First-principles data

1. FeCo9Pd2 (P3m1): r²SCAN density of states within about 0.4 eV of the Fermi energy 0.757 states/eV per atom, spin polarisation in the vicinity of the Fermi level -64.31 %, max. atomic spin moment m_s 2.956 μ_B